DFT results

Calculations on a freestanding NW (wire axis ∥ [100], D = 0.43 nm) of Ru₂Si [Pnma] (modeled as a periodic Ru₄Si₂ cell of 6 atoms) with DFT (r2SCAN) yield a share of the bulk's bonds lost in the ideal cut (bonds of up to 2.94 Å) of 56 % and a share of undercoordinated atoms in the ideal cut of 100 %.
Calculations on Y-doped, O-deficient tetragonal Hf₀.₅Zr₀.₅O₂ (P42/nmc) with Y on 6.25% of cation sites and compensating vacancies on 1.56% of O sites (epitaxially strained to the (001) plane of the polar phase at +2% biaxial strain, in its own lowest-energy orientation, single Hf₁₅Zr₁₅Y₂O₆₃ SQS) with r²SCAN+rVV10 (remark: the tetragonal cell is distorted, and is tetragonal only on average) yield a mean Born effective charge of Y of 3.90 e, a mean Born effective charge of Hf of 5.06 e, a mean Born effective charge of Zr of 5.16 e and a mean Born effective charge of O of -2.56 e.
Calculations on the reaction CHF₂CF₂(g) + e⁻ → C₂HF₃⁺(g) + F⁻(g) + e⁻ (parent molecule: 1,1,2,2-tetrafluoroethyl radical) with PBE0-D3(BJ)//ωB97X-D3(BJ) (remark: not checked against measurements) yield a thermochemical threshold energy at 0 K of 9.15 eV.
With r²SCAN on HSE06 geometries, we obtain for a copper-on-silicon substitution in alpha-quartz silicon(IV) oxide [P3₂21] (charge -1, spin 1, about C2 symmetry, nucleus: Si with 4 O at 1.60 to 1.62 Å, 5.91 Å from the atom with the most spin, mean of 2 alike) (remark: the isotropic part lacks core polarization) an isotropic ²⁹Si hyperfine coupling a of -0.77 MHz and an axial ²⁹Si hyperfine coupling b (A∥ = a + 2b) of -0.16 MHz.
With r²SCAN-D4//ωB97X-D3(BJ), we obtain for the product complex of the gas-phase silylation Ir(CH2CHCH2)(CO)3 + Si2H6 → Ir(SiH3)(CO)3 + SiH3CH2CHCH2 (singlet) (remark: not checked against measurements) an enthalpy at 298 K relative to the separated reactants of -95.2 kJ/mol.
Calculations on perovskite SrTiO3 with 1 La for Sr and 1 Al for Ti in 4 formula units (lowest arrangement found, (001) film at +2% biaxial strain, space group P1, pseudocubic axes a ≤ b) with DFT (PBEsol) (remark: not checked against measurements; functionals disagree on how polar it is; for one orientation of the dopants; omits the quantum motion that keeps real SrTiO3 non-polar; includes local shifts around the defects) yield a mean polar displacement of Ti along a of 0.047 Å, a mean polar displacement of Ti along b of 0.065 Å and a mean polar displacement of Ti along c of 0.006 Å.
With DFT (LDA), we obtain for Pca2₁ Hf₀.₅Zr₀.₅O₂ with an uncompensated oxygen-vacancy concentration of 1.56% of the O sublattice ((111)-oriented film, ε = +2% (biaxial), one Hf₁₆Zr₁₆O₆₃ special quasirandom structure, monodomain, x1 along the long cell axis, x3 along P referenced to fluorite) (remark: not checked against measurements) a piezoelectric constant d33,f of a clamped film (along its normal) of -0.81 pm/V.
With r²SCAN + Boltzmann transport with a constant mean free path, we obtain for OsTiSi [Ima2] (geometry optimized at the r²SCAN level, axis convention c < a < b) (remark: not checked against measurements) a transverse orbital magnetoresistance Δρ/ρ (averaged over three axes, with field times mean free path at 100 T nm) of 1.9 %, a transverse orbital magnetoresistance Δρ/ρ (averaged over three axes, with field times mean free path at 1000 T nm) of 51 %, a longitudinal orbital magnetoresistance Δρ/ρ (averaged over three axes, with field times mean free path at 100 T nm) of 0.62 % and a longitudinal orbital magnetoresistance Δρ/ρ (averaged over three axes, with field times mean free path at 1000 T nm) of 13 %.
With DFT (r2SCAN), we obtain for an added Ta atom in a-W₄N (initially placed in the largest voids and relaxed, averaged over sites) (remark: a learned potential made the glass) a Bader charge of Ta (at the easiest hop's saddle) of 1.15 e, a Bader volume of Ta (at the easiest hop's saddle) of 14.0 Å³, a magnetic moment of Ta (at the easiest hop's saddle) of 0.0 μB and a distance from Ta to its nearest atom (at the easiest hop's saddle) of 2.07 Å.
Calculations on the reaction [C2H3O2]* + HfI4 → I* + [C2H3O2]HfI3* at a full inhibitor layer of acetic acid (bound by AcOH → C2H3O2* + ½ H2; 6.7 per nm²), less one molecule per cell, on clean Cu(111) surface (at a gas pressure of 10 Pa, in a 1.48 nm² simulation cell) with transition-state theory on r²SCAN+rVV10 (remark: not checked against measurements; from a constrained structure, not a true saddle; the top may be a constrained point on the way into the layer; with estimated vibrations) yield a log10 of the prefactor of the reaction from the adsorbed state in s⁻¹ (250 °C) of 14.1 and a log10 of the rate constant of the reaction from the adsorbed state in s⁻¹ (250 °C) of 8.4.
Calculations on a surface N atom (bonded to 3 Al, and to W of the adsorbate; 0.1 Å above the adsorbate-free surface's top heavy atom) beside intact adsorbed WF6 on bare AlN(101̄0) surface (surface concentration Γ = 1.08 nm⁻²) with r²SCAN ΔSCF on r²SCAN+rVV10 geometries (remark: its lab check passed, but had no case like this; partly dissociated, with a bond stretched by over 18%; at best metastable, as a reacted form is lower) yield an initial-state part of the N 1s shift (relative to the substrate's own line) of 1.95 eV.
Calculations on a t-Hf₀.₅Zr₀.₅O₂ (101) slab in vacuum (P42/nmc, 5 cation layers) (planes indexed in a 3.6 × 3.6 × 5.2 Å lattice, alternating hafnium and zirconium planes, NH replacing oxygen at 4 site(s) per 45 Å² on each face) with r²SCAN on r²SCAN+rVV10 geometries (remark: not checked against measurements; sensitive to the arrangement of H) yield a magnitude of the difference between its faces' vacuum levels of 0.06 eV.
Calculations on CO2 adsorbed on bare Rh(111) (coverage 1.01 per nm², intact) with vdW-DF2 yield a shortest bond from adsorbate C to surface Rh of 2.14 Å.
Calculations on a 5-layer stack of WSe2 in AbA BcB CaC AcA CaC stacking (site order: bottom to top, uppercase = anion) with r²SCAN+rVV10 yield a spacing between the facing atomic planes of layers 1 and 2 (from the bottom) of 3.279 Å, a spacing between the facing atomic planes of layers 2 and 3 (from the bottom) of 3.272 Å, a spacing between the facing atomic planes of layers 3 and 4 (from the bottom) of 3.260 Å and a spacing between the facing atomic planes of layers 4 and 5 (from the bottom) of 3.267 Å.
With HISS, we obtain for the arsenic–vacancy pair in diamond cubic elemental silicon [Fd3̄m] (M_tot = 0 μ_B at q = +1, M_tot = 1 μ_B at q = 0) (remark: such values missed their lab check) an emission width at 0 K (electron capture at charge +1) of 0.13 eV.
With RPBE, we obtain for ε-Cu3Sn [Pmmn] (with the a axis shorter than b) (remark: not checked against measurements) a squared Drude plasma energy (along a) of 52.4 eV², a squared Drude plasma energy (along b) of 47.6 eV² and a squared Drude plasma energy (along c) of 46.4 eV².
With rev-vdW-DF2, we obtain for MoO(C₂H₅)Cl₃* → MoO(C₂H₄)Cl₃* + H* on Mo(110) (remark: this method puts whole depositions too far uphill) a reaction energy (each species adsorbed separately) of -0.89 eV.
Calculations on the gas-phase reaction GeMe3(NMe2) → GeMe3 + NMe2 with ωB97M(2)//PBE0-D3(BJ) (remark: not checked against measurements) yield a bond dissociation enthalpy at 298 K of 326.0 kJ/mol.
With ωB97M-V//ωB97X-D3(BJ), we obtain for the gas-phase abstraction Ru(EtCp)2 + OH → Ru(cyclo[C(CHCH3)CHCHCHCH])(EtCp) + H2O (remark: this method missed its lab check on activation energies) an activation enthalpy at 298 K (from separated reactants, doublet path) of -17.3 kJ/mol.
Calculations on the reaction Si-Si + H2O → Si-OH + H-Si of one molecule with one Si-Si bond in amorphous SiOₓ with x = 1.5 (modelled as Si44O66) (at one 2.41 Å bond picked for a low transition state, with the attacked Si bonded to 2 O and 2 Si, and the leaving Si to 4 Si at angles of 97°, 118° and 121° to the bond) with r²SCAN+rVV10 (remark: the glass is a bond-switching model) yield a zero-point correction to the energy of the molecule beside the bond before it reacts (relative to the free gas and the empty glass) of 0.11 eV, a zero-point correction to the transition-state energy (relative to the free gas and the empty glass) of -0.03 eV and a zero-point correction to the reaction energy (from the free gas and the empty glass) of 0.04 eV.
With LAK + a wind-force scattering model, we obtain for the hop of a host Al atom into an adjacent Al vacancy in HfAl₃ [I4/mmm] (diffusion step of 2.77 Å between crystallographically equivalent Al sites, Wyckoff position 4d, displacement -0.5, -0.5, 0 in lattice coordinates, Strukturbericht D0_22) (remark: the same calculation in r2SCAN missed its lab check; the scattering model may not suit this case; its sign is often wrong in transition metals) an electron-wind coefficient K, the wind's effective charge times the resistivity (negative if pushed along the electron flow) (current along the jump) of -93 μΩ cm.
Calculations on an O atom (neighbours Zn at 1.97 Å (which has 4 O), In at 2.15 Å (6 O), In at 2.17 Å (6 O); H at 2.26 Å; 2.26 Å from the defect) at interstitial H (charge 0; as H on metal; nearest metals Zn at 1.7 Å, In at 2.5 Å, Zn at 3.1 Å, In at 3.1 Å and In at 3.3 Å) in a-In–Ga–Zn–O with cation ratio In:Ga:Zn = 5:1:6 with HSE06 on r²SCAN geometries (remark: a learned potential made the glass; the structure isn't a minimum in HSE06; this form is never the stable one in HSE06) yield an isotropic ¹⁷O hyperfine coupling of -45.0 MHz, a principal ¹⁷O hyperfine value (smallest in size) of -3.0 MHz, a principal ¹⁷O hyperfine value (middle in size) of -5.0 MHz and a principal ¹⁷O hyperfine value (largest in size) of -126 MHz.
With PBEsol on rescaled r²SCAN geometries (VASP), we obtain for Cd substituting for Au at the (111) coherent twin boundary in gold [Fm3̄m] (remark: not checked against measurements) a segregation energy (on the site nearest the fault plane, negative if bound) of -0.029 eV.
With LDA on r²SCAN+rVV10 geometries, we obtain for Zr-doped 180° (100) domain wall (Zr on the Hf site) in the polar orthorhombic Pca2_1 phase of HfO₂ (with the tetragonal pattern reversed and the polar layers in register, charge 0, defect at (0, 0, 0) of the non-polar parent's cell, one defect per 51 Å² of wall, wall moving with oxygen crossing the cation plane) (remark: not checked against measurements) a barrier for the wall to step through the defect (easier direction) of 0.111 eV, a barrier for the wall to step through the defect (harder direction) of 0.128 eV, a highest overall climb for the wall to pass the defect (easier direction) of 0.153 eV, a highest overall climb for the wall to pass the defect (harder direction) of 0.157 eV and a barrier for the same area of wall without the defect of 0.124 eV.
With LAK on r²SCAN geometries, we obtain for a Zn atom (neighbours O at 1.94, 2.00, 2.01 and 2.16 Å; H at 1.69 Å; nearest metal Zn at 2.90 Å; 1.69 Å from the defect) at interstitial H (charge 0; as H on metal; nearest metals Zn at 1.7 Å, Ga at 2.1 Å, Zn at 2.8 Å, Ga at 3.2 Å and In at 3.4 Å) in amorphous InGaZnO₄ quenched at 3 K/ps (remark: a learned potential made the glass; this form is never the stable one in HSE06) a net s spin on the atom (in its PAW sphere) of -0.003 electrons, a net p spin on the atom (in its PAW sphere) of 0.011 electrons and a net d spin on the atom (in its PAW sphere) of 0.086 electrons.
With r²SCAN+rVV10, we obtain for Pbcn-phase Hf₀.₅Zr₀.₅O₂ with Ce substituting 6.25% of the cations (epitaxially strained to the (001) plane of the polar phase at -1% biaxial strain, in its own lowest-energy orientation, single Hf₁₅Zr₁₅Ce₂O₆₄ SQS) a mean Bader charge of Ce of 2.44 e, a mean Bader charge of Hf of 2.74 e, a mean Bader charge of Zr of 2.70 e and a mean Bader charge of O of -1.35 e.
Calculations on the gas-phase dissociative ionization e⁻ + Re(NMe2) → Re⁺ + NMe2 + 2 e⁻ with CCSD(T)//ωB97X-D3(BJ) (remark: not checked against measurements) yield a thermochemical threshold energy at 0 K of 9.83 eV.
Calculations on F adsorbed on the Al-terminated γ-TiAl(110) surface with detailed balance with unit sticking on r²SCAN+rVV10//rev-vdW-DF2 (remark: the same calculation in rev-vdW-DF2 missed its lab check on binding energies; the slab's lower magnetic state isn't used) yield a log10 of the desorption rate constant in s⁻¹ (200 °C) of -40.1, a log10 of the desorption rate constant in s⁻¹ (300 °C) of -30.6 and a log10 of the desorption rate constant in s⁻¹ (400 °C) of -23.9.
Calculations on (CH₃)₂NNH₂ adsorbed on HfN(100) exposing both Hf and N atoms with rev-vdW-DF2 (remark: the program warned about an electronic state) yield a zero-point energy change on adsorption of 0.06 eV, a net Bader charge on the adsorbate of -0.12 e, a work function change on adsorption (one adsorbate per 1.03 nm²) of -0.67 eV and a highest harmonic wavenumber of the adsorbate of 3268 cm-1.
Calculations on a phosphorus-on-nitrogen substitution in β-trisilicon tetranitride (at the N site with 3 Si neighbors (average distance 1.74 Å), spin moment 1 μB in the -1 charge state and 0 μB in the -2 charge state, with the -1 charge state in a metastable structure) with DD-r²SCAN (remark: one charge is never the lowest (negative U); such values missed their lab check) yield a relaxation energy (charge -1, from the geometry of charge -2) of 1.00 eV, a Huang Rhys factor (charge -1, from the geometry of charge -2) of 23, an effective phonon energy (charge -1, along the -1/-2 configuration coordinate) of 37 meV, a relaxation energy (charge -2, from the geometry of charge -1) of 1.12 eV, a Huang Rhys factor (charge -2, from the geometry of charge -1) of 23 and an effective phonon energy (charge -2, along the -1/-2 configuration coordinate) of 42 meV.
With RPBE, we obtain for tungsten cluster (n = 2) on a bare TiN(100) substrate (most stable configuration found, no reaction with the surface) (remark: the same calculation in r2SCAN+rVV10 missed its lab check) a binding energy per atom against isolated adatoms (positive if bound) of 1.42 eV, an energy to detach one atom as an isolated adatom of 2.84 eV, an energy per atom relative to the bulk metal of 3.46 eV and a binding energy per atom against free atoms (positive if bound) of 4.20 eV.
Calculations on gamma-BeCu (DFT-r2SCAN optimised crystal structure) with HSE06 + Boltzmann transport with a constant mean free path (remark: the same calculation in r2SCAN missed its lab check) yield an apparent carrier density from the size of the mean Hall coefficient at 295 K of 13.8 ×10²² cm⁻³ and a Hall mobility at 295 K per nm of mean free path of 0.713 cm²/(V s).